Computed values

| Compound | Space group | Case | Theory | Remark | Result |
|---|---|---|---|---|---|
| chalcopyrite LiGaSe2 | - | - | DFT-r2SCAN | - | hole conductivity effective mass (directional harmonic mean) 0.491 m0; median ħω of optical transitions 6.065 eV |
| ZnCPN | Fdd2 | - | DFT-PBEsol | - | hole conductivity effective mass (directional harmonic mean) 1.290 m0 |
| Cs2K4I5Br | Amm2 | - | DFT-PBEsol | - | hole conductivity effective mass (directional harmonic mean) 1.094 m0; maximum phonon frequency at Γ (simulation cell) 115.8 cm⁻¹; enthalpy of mixing ΔH_mix from the I4/mmm end members CsK2Br3 and CsK2I3 8.854 meV/atom |
| SrCaMg4O6 | C2/m | - | DFT-r2SCAN | - | hole conductivity effective mass (directional harmonic mean) 0.932 m0; isotropic shear modulus μ (Hill approximation) 74.71 GPa; Young's modulus (Voigt–Reuss–Hill average) 187.5 GPa; νH 0.255; polycrystalline P-wave velocity 7.767 km/s; transverse sound velocity vt of the polycrystalline aggregate 4.455 km/s |
| W3Mo2S5Se5 | Cm | - | r²SCAN+D3(BJ)-ATM | - | hole conductivity effective mass (directional harmonic mean) 0.807 m0 |
| Ca2MnBr6 | C2/m | sheet, 1 layer | optPBE-vdW | - | hole conductivity effective mass (directional harmonic mean) 1.210 m0; maximum local spin moment 4.419 Bohr magnetons |
| YInSe2S | Cm | - | r²SCAN+D3(BJ) | - | hole conductivity effective mass (directional harmonic mean) 0.650 m0; enthalpy of mixing ΔH_mix from the P3m1 end members YInSe3 and YInS3 17.40 meV/atom |
| K4ThO4 | C2/m | - | DFT-PBEsol | doubtful | hole conductivity effective mass (directional harmonic mean) 2.981 m0 |
| Rb2MgZnAu2Te4 | C222 | - | mBJ | - | hole conductivity effective mass (directional harmonic mean) 0.787 m0 |
| RaCoO6At | P312 | - | DFT-r2SCAN | - | hole conductivity effective mass (directional harmonic mean) 3.965 m0 |
| Cd3ZnS3Se | Cm | - | DFT-r2SCAN | - | hole conductivity effective mass (directional harmonic mean) 0.406 m0 |
| MgCu2SiS4 | I-42m | - | DFT (LDA) | - | hole conductivity effective mass (directional harmonic mean) 0.623 m0 |
| Cu2ZnCdGa2S6 | P1 | - | DFT-r2SCAN | - | hole conductivity effective mass (directional harmonic mean) 0.489 m0; isotropic shear modulus μ (Hill approximation) 32.22 GPa; Young's modulus (Voigt–Reuss–Hill average) 84.88 GPa; enthalpy of mixing ΔH_mix from the Cm end members CuCdGaS3 and CuZnGaS3 -1.731 meV/atom; νH 0.317; polycrystalline P-wave velocity 5.200 km/s |
| SrAl2Ge2O8 | P-3 | - | DFT-PBEsol | doubtful | hole conductivity effective mass (directional harmonic mean) 5.681 m0 |
| Cs2CdF4 | I4/mmm | - | DFT-r2SCAN | doubtful | hole conductivity effective mass (directional harmonic mean) 1.077 m0 |
| Sr2ZnPAs | Cmc21 | - | DFT-PBEsol | - | hole conductivity effective mass (directional harmonic mean) 0.280 m0; isotropic shear modulus μ (Hill approximation) 30.47 GPa; Young's modulus (Voigt–Reuss–Hill average) 75.93 GPa; νH 0.246; polycrystalline P-wave velocity 4.463 km/s |
| AlInGe2O7 | Imma | - | TM | - | hole conductivity effective mass (directional harmonic mean) 1.576 m0 |
| BaAs2P | C2/m | - | SOGGA11 | doubtful: the gap is so narrow that the bands may be inverted | hole conductivity effective mass (directional harmonic mean) 0.371 m0 |
| magnesium cadmium zinc telluride MgCdZn2Te4 | P3m1 | - | r²SCAN+rVV10 | - | hole conductivity effective mass (directional harmonic mean) 0.318 m0 |
| titanium tin oxide TiSnO4 | I41md | - | DFT-HSE06 | - | hole conductivity effective mass (directional harmonic mean) 1.661 m0; enthalpy of mixing ΔH_mix from the P42/mnm end members SnO2 and TiO2 42.40 meV/atom |
| CrPS3Te | C2/m | - | r²SCAN+rVV10 | - | hole conductivity effective mass (directional harmonic mean) 0.885 m0; maximum local spin moment 2.891 Bohr magnetons |
| sodium aluminum lead oxide NaAlPb2O6 | R3 | - | DFT-PBEsol | doubtful | hole conductivity effective mass (directional harmonic mean) 3.060 m0 |
| Zr3GeO8 | P-43m | - | DFT-HSE06 | doubtful | hole conductivity effective mass (directional harmonic mean) 2.796 m0 |
| cesium barium iodide Cs2BaI4 | C2/m | - | DFT-r2SCAN | - | hole conductivity effective mass (directional harmonic mean) 1.011 m0 |
| ThNI | P4/nmm | - | rev-vdW-DF2 | doubtful | hole conductivity effective mass (directional harmonic mean) 0.544 m0 |
| strontium thallium oxide SrTl2O2 | R-3m | - | rVV10 | doubtful | hole conductivity effective mass (directional harmonic mean) 0.484 m0 |
| magnesium lead sulfide MgPb3S4 | R-3m | - | DFT (LDA) | doubtful: the gap is so narrow that the bands may be inverted | hole conductivity effective mass (directional harmonic mean) 0.170 m0 |
| PbO | P63mc | sheet, 4 layers | TASK | - | hole conductivity effective mass (directional harmonic mean) 2.089 m0 |
| PbAt2 | R-3m | sheet, 1 layer | LAK | - | hole conductivity effective mass (directional harmonic mean) 0.961 m0 |
| Cd2Zn4STe4Se | Cm | - | DFT-r2SCAN | - | hole conductivity effective mass (directional harmonic mean) 0.250 m0; enthalpy of mixing ΔH_mix from the Cm end members Cd2Zn4STe5 and Cd2Zn4SSe5 15.20 meV/atom |
| YLuSc2Ta4O16 | C2 | - | DFT-PBEsol | - | hole conductivity effective mass (directional harmonic mean) 2.072 m0; enthalpy of mixing ΔH_mix from the C2 end members LuScTa2O8 and YScTa2O8 0.094 meV/atom |
| AlBiV2O8 | P-1 | - | DFT-PBEsol | doubtful | hole conductivity effective mass (directional harmonic mean) 1.386 m0 |